monoclinic ZrO$_{2}$ [P2$_{1}$/c, monoclinic], missing Zr atom (v$_\text{Zr}$), charge -3, spin 1/2, about C1 symmetry, nucleus: Zr with 7 O at 2.07 to 2.25 Å, 3.2 Å from the atom with the most spin by DFT-HSE06 (remark: this charge is never the stable one; the isotropic part is numerically unsure by about 3 MHz; the isotropic part lacks core polarization) -> zirconium-91 principal hyperfine coupling (smallest in magnitude) 1.98 MHz, ⁹¹Zr principal hyperfine coupling constant of intermediate magnitude 2.14 MHz, ⁹¹Zr principal hyperfine coupling constant of largest magnitude 2.26 MHz
HfZrO4 [Pc], interstitial O next to interstitial O, polar orthorhombic phase, Hf and Zr in alternate (001) planes, charge +1, spin 1/2, about C1 symmetry, nucleus: Zr with 7 O at 2.04 to 2.25 Å, 2.18 Å from the atom with the most spin by DFT-HSE06 (remark: this charge is never the stable one; the isotropic part is numerically unsure by about 3 MHz; the isotropic part lacks core polarization) -> zirconium-91 principal hyperfine coupling (smallest in magnitude) 0.85 MHz, ⁹¹Zr principal hyperfine coupling constant of intermediate magnitude 2.61 MHz, ⁹¹Zr principal hyperfine coupling constant of largest magnitude 3.36 MHz